DFT results

Q: What does r²SCAN+rVV10 give for bis(cyclopentadienyl)ruthenium adsorbed on bare amorphous HfO2 (1.19 nm² cell) (remark: one patch of a glass that a learned potential made)?
A: The molecular adsorption energy (negative if bound) is -1.21 eV.

Task: estimate the optB88-vdW//r²SCAN+rVV10 result for the reaction Ta(NtBu)(NMe2)3 → Ta(NtBu)(NMe2)2* + NMe2* (Ta(NtBu)(NMe2)3 = (tert-butylimido)tris(dimethylamido)tantalum) at a full inhibitor layer of butanethiol (bound by BuSH → C4H9S* + ½ H2; 5.9 per nm²) on bare Mo(110) slab (1.54 nm² cell) (remark: not checked against measurements; from a constrained structure, not a true saddle).
Answer: transition-state energy (relative to the separated reactants) 7.50 eV, activation barrier (from the adsorbed state) 8.35 eV and shift of the transition-state energy by the inhibitor (inhibited less uninhibited surface, each at its best site) 10.94 eV

Q: What does optB88-vdW//r²SCAN+rVV10 give for the reaction MoCl5 → MoCl4* + Cl* at a full inhibitor layer of phenylphosphonic acid (bound by PhPO3H2 + OH* → PC6H6O3* + H2O; 3.6 per nm²), less one molecule per cell, on amorphous Al2O3 surface bearing 7.2 OH groups per nm² (1.11 nm² cell) (remark: not checked against measurements; an unconfirmed saddle; one patch of a glass that a learned potential made; the reference layer relaxed to a lower form; the slab has a lower form)?
A: The transition-state energy (relative to the separated reactants) is 0.81 eV, the activation barrier (from the adsorbed state) is 2.01 eV and the shift of the transition-state energy by the inhibitor (inhibited less uninhibited surface, each at its best site) is 2.40 eV.

Q: What does transition-state theory on optB88-vdW//r²SCAN+rVV10 give for the reaction O-H* + Hf(NMe2)4 → O-Hf(NMe2)3* + HNMe2 (Hf(NMe2)4 = tetrakis(dimethylamido)hafnium) at a full inhibitor layer of (dimethylamino)dimethyl(octyl)silane (bound by SiMe2(nOct)(NMe2) + H* → SiC10H23* + C2H7N; 2.8 per nm²), less one molecule per cell, on amorphous SiO2 surface bearing 4.1 OH groups per nm² (1.45 nm² cell, gas at 10 Pa) (remark: not checked against measurements; one patch of a glass that a learned potential made; the reference layer relaxed to a lower form; the slab has a lower form; with estimated vibrations)?
A: The Arrhenius activation energy of the reaction from the adsorbed state (250 °C) is 0.62 eV, the log10 of the rate constant of the reaction from the adsorbed state in s⁻¹ (250 °C) is 2.9, the log10 of the reverse rate constant in s⁻¹ (250 °C) is 2.8 and the log10 of the reaction probability per collision (250 °C) is -6.1.

Q: What does transition-state theory on r²SCAN+rVV10 give for the reaction 2 SiC4H11O3* → SiC4H10O3* + C4H10 + SiH2O3* at a full inhibitor layer of butyltrihydroxysilane (bound by Si(nBu)(OH)3 → SiC4H11O3* + ½ H2; 5.4 per nm²) on bare W(110) slab (1.48 nm² cell) (remark: this method missed its lab check on layers' densities and losses; other bonds change too; the products may lie far above their lowest places; with estimated vibrations)?
A: The log10 of the reverse rate constant in s⁻¹ (250 °C) is -10.9.

Task: estimate the rev-vdW-DF2//r²SCAN+rVV10 result for the reaction N-H* + SiHCl3 → N-SiHCl2* + HCl on a-Si3N4 with 4.3 NH2/nm² and 4.3 NH/nm² (1.16 nm² cell) (remark: r2SCAN+rVV10 missed its lab check on barriers; a lower path may exist; an adduct forms first, over the path's highest saddle; its edge-sharing tetrahedra may be unusually reactive; one patch of a glass that a learned potential made; the slab has a lower form).
Answer: transition-state energy (relative to the separated reactants, after an earlier step) -0.33 eV and transition-state energy of an earlier step on adsorption (relative to the separated reactants) -0.17 eV

Task: estimate the transition-state theory on HSE06-D3(BJ)//r²SCAN+rVV10 result for the reaction Si-H* + HfCp(NMe2)3 → Si-NMe2* + HfH(C5H5)(NMe2)2 (HfCp(NMe2)3 = (cyclopentadienyl)tris(dimethylamido)hafnium) on H/Si0.5Ge0.5(100)-(2×1) (two H per dimer, one on each atom) (1.22 nm² cell, gas at 10 Pa) (remark: r2SCAN+rVV10 missed its lab check on sticking probabilities; one random arrangement of the alloy; with estimated vibrations).
Answer: log10 of the net rate per site in s⁻¹, ignoring competing reactions (150 °C) -5.3, log10 of the net rate per site in s⁻¹, ignoring competing reactions (250 °C) -4.8, log10 of the net rate per site in s⁻¹, ignoring competing reactions (350 °C) -4.4 and log10 of the net rate per site in s⁻¹, ignoring competing reactions (450 °C) -4.1

Task: estimate the HSE06-D3(BJ)//r²SCAN+rVV10 with a ωB97M-V cluster correction result for the reaction Si-H* + Ru(dmpd)2 → Si-Ru(dmpd)* + Hdmpd (with further changes of bonds; Ru(dmpd)2 = bis(2,4-dimethylpentadienyl)ruthenium) on H-capped silicon (100)-(2×1) surface, one H on each atom of the dimers (1.18 nm² cell) (remark: not checked against measurements; other bonds change too).
Answer: reaction energy (from the separated reactants to the separated products) 0.00 eV and desorption energy of the gaseous product 0.67 eV

Task: estimate the optB88-vdW//r²SCAN+rVV10 result for H2 adsorbed on AlN(0001), with NH2 on three in four of the top Al atoms and NH3 on the rest, carrying the product of Mo(cht)(CO)3 → Mo(cht)(CO)2* + CO (1.00 nm² cell) (remark: not checked against measurements; the polar slab has an unscreened field).
Answer: molecular adsorption energy (negative if bound) -0.12 eV

Q: What does transition-state theory on r²SCAN+rVV10 (no better than guessing on published processes) give for the initial uptake of tris(acetylacetonato)ruthenium with no inhibitor on bare cubic TaN(100), distorted versus amorphous Si3N4 with 4.3 NH2 and 4.3 NH per nm² (precursor at 10 Pa) (remark: this method missed its lab check on sticking probabilities; first steps on ideal surfaces, not a film's selectivity; one patch of a glass that a learned potential made; the slab has a lower form; this approach missed its lab check on selectivity; uptake on TaN(100) may be too high)?
A: The log10 of the uptake rate on TaN(100) over that on Si3N4 (150 °C) is 14.2, the log10 of the uptake rate on TaN(100) over that on Si3N4 (250 °C) is 13 and the log10 of the uptake rate on TaN(100) over that on Si3N4 (350 °C) is 12.1.

Q: What does transition-state theory on r²SCAN+rVV10 give for the reaction [C4H9S]* + NiCp2 → C5H5* + [C4H9S]Ni(C5H5) (NiCp2 = bis(cyclopentadienyl)nickel) at a full inhibitor layer of butanethiol (bound by BuSH → C4H9S* + ½ H2; 5.6 per nm²) on bare TiN(100) (1.78 nm² cell, gas at 10 Pa) (remark: not checked against measurements; from a constrained structure, not a true saddle; the reference layer relaxed to a lower form; with estimated vibrations)?
A: The Arrhenius activation energy of the reaction from the adsorbed state (250 °C) is 5.35 eV, the log10 of the prefactor of the reaction from the adsorbed state in s⁻¹ (250 °C) is 12.9, the log10 of the rate constant of the reaction from the adsorbed state in s⁻¹ (250 °C) is -38.6 and the log10 of the reaction probability per collision (250 °C) is -52.6.

Task: estimate the transition-state theory on optB88-vdW//r²SCAN+rVV10 result for the reaction MoCl5 → MoCl4* + Cl* at a full inhibitor layer of butylphosphonic acid (bound by BuPO3H2 → PC4H10O3* + H*; 2.8 per nm²) on model of the native oxide film on cobalt, wurtzite CoO(0001) with bridging OH at a surface density of 5.7 nm⁻² (1.40 nm² cell, gas at 10 Pa) (remark: not checked against measurements; from a constrained structure, not a true saddle; this method nearly closes the oxide's gap; with estimated vibrations).
Answer: log10 of the rate constant of the reaction from the adsorbed state in s⁻¹ (400 °C) 3.5

Task: estimate the r²SCAN+rVV10 result for the reaction CoCp2 → C10H9Co* + H* (by C-H scission; CoCp2 = bis(cyclopentadienyl)cobalt) at a full inhibitor layer of butanethiol (bound by BuSH → C4H9S* + ½ H2; 5.7 per nm²), less one molecule per cell, on bare Ru(0001) slab (1.57 nm² cell) (remark: the inhibitors move aside, over an unknown barrier).
Answer: reacting C-H distance at the transition state 1.54 Å, reacting H-Ru distance at the transition state 1.67 Å and reacting C-Ru distance at the transition state 2.04 Å

Task: estimate the rev-vdW-DF2//r²SCAN+rVV10 result for H2 adsorbed on a full inhibitor layer of 3-hexyne (bound by hexyne + H* → C6H11*; 2.7 per nm²) on amorphous WO3 with 4.1 OH per nm² (a model of tungsten's native oxide) (1.46 nm² cell) (remark: r2SCAN+rVV10 missed its lab check on layers' densities and losses; one patch of a glass that a learned potential made).
Answer: molecular adsorption energy (negative if bound) -0.04 eV

Task: estimate the transition-state theory on optB88-vdW//r²SCAN+rVV10 result for the reaction Mn(iPr-amd)2 → Mn(iPr-amd)* + iPr-amd* (Mn(iPr-amd)2 = bis(N,N'-diisopropylacetamidinato)manganese) on bare Cu(111) slab (1.48 nm² cell, gas at 10 Pa) (remark: r2SCAN+rVV10 missed its lab check on sticking probabilities; from a constrained structure, not a true saddle; with estimated vibrations).
Answer: log10 of the reverse rate constant in s⁻¹ (250 °C) 10.0

Q: What does RPBE//r²SCAN+rVV10 give for tricarbonyl(cycloheptatriene)molybdenum adsorbed on bare Co(0001) slab (0.84 nm² cell) (remark: not checked against measurements)?
A: The molecular adsorption energy (negative if bound) is 0.18 eV.